First-principles data

[r²SCAN+rVV10] amorphous SiO2 with 4.1 OH per nm², reaction [C2H3O2]* + WCl5 → Cl* + [C2H3O2]WCl4 at a full inhibitor layer of acetic acid (bound by AcOH + OH* → C2H3O2* + H2O; 3.4 per nm²), less one molecule per cell,, 1.45 nm² cell (remark: not checked against measurements; an unconfirmed saddle; one patch of a glass that a learned potential made; the slab has a lower form): apparent barrier (transition state vs. separated reactants) = 0.45 eV, activation barrier relative to the adsorbed state = 1.73 eV
[HSE06 on r²SCAN geometries] amorphous gallium-zinc oxide (1:5 Ga:Zn), Zn atom (bonded to 4 O; 3.55 Å from the defect) at an O vacancy (charge 0; the missing O was bonded to 1 Ga and 3 Zn; nearest metals Zn at 1.3 Å, Zn at 1.6 Å, Zn at 1.8 Å, Ga at 2.3 Å and Zn at 3.3 Å) (remark: such values missed their lab check; a learned potential made the glass): zinc-67 quadrupolar coupling C_Q = 19.0 MHz
[DD-RSH-CAM] monoclinic ordered In0.125Al0.875N (Cm, #8), point defect Si(i), alloy with an ordered atomic arrangement (remark: a lower state may be missing; not converged with the cell's size; this method missed its lab check): transition level (+2/0) above Ev = 3.88 eV, transition level (+2/0) below Ec = 1.35 eV, acceptor level (0/-1) above Ev = 4.00 eV, acceptor level (0/-1) below Ec = 1.23 eV, double acceptor level (-1/-2) above Ev = 4.74 eV, double acceptor level (-1/-2) below Ec = 0.48 eV
[r²SCAN+rVV10] clean Si(001)-2×1, reaction GeH4(g) → GeH3* + H* (dissociative adsorption; GeH3 goes to the Si atom and H to the As atom) at the two atoms of one dimer (bare Si and bare As), 2.36 nm² cell (remark: not checked against measurements; other bonds change too; the product isn't quite the equation's): energy of the product relative to the separated reactants = 0.18 eV
[ωB97M-V//ωB97X-D3(BJ)] gaseous GaMe2(CH2SiMe3), name: dimethyl(trimethylsilylmethyl)gallium (remark: not checked against measurements; the ion is at best metastable): EA_adiab = -0.04 eV, E(neutral) − E(anion) at the anion's equilibrium geometry = 0.74 eV
[r²SCAN+rVV10] 2H-molybdenum diselenide (P6_3/mmc, #194), point defect Cl(i): Bader charge of the Cl atom in charge state +1 = -0.27 e, Bader charge of the Cl atom in charge state -1 = -0.55 e
[ωB97M-V//ωB97X-D3(BJ)] gaseous InH3(AsH3), name: (arsine)trihydridoindium: H 1s AO contribution to the ionized MO (vertical ionization) = 67 %, In 5p AO contribution to the ionized MO (vertical ionization) = 28 %, r_rms of the orbital vacated on vertical ionisation = 1.8 Å
[B2GP-PLYP-D3(BJ)//ωB97X-D3(BJ)] the gas-phase dissociative electron attachment e⁻ + ZrCp(NH2)3 → Zr(NH2)3⁻ + Cp (remark: not checked against measurements): thermochemical onset at 0 K = 4.08 eV